First-principles data

compound; space group; functional; lowest optical phonon at the zone centre (negative if imaginary) [cm⁻¹]
barium lanthanum palladium phosphide BaLaPd2P2; P-3m1; PET-MAD-S 1.6 (machine-learned potential); 73.23
CdMg2OTe2; C222; PBEsol; 15.40